hexagonal TiAg2 intermetallic (space group P6/mmm, #191), In_Ag, 1 in 18 by AM05 (remark: doubtful: it includes the strain energy of another functional's geometry) => ΔE_sub -0.65 eV
L12 Fe3Ge, Zn_Ge, 1 in 8 by MACE-MPA-0 (machine-learned potential) => ΔE_sub 0.48 eV
RbSe (space group P31m), Cs substituting for Rb (site 1 of 2), 1 in 18 by PBEsol => ΔE_sub -0.04 eV
cubic TiMnFe4 intermetallic (space group F-43m, #216), Sc_Ti, 1 in 4 by PET-OMat-S (machine-learned potential) => ΔE_sub 0.33 eV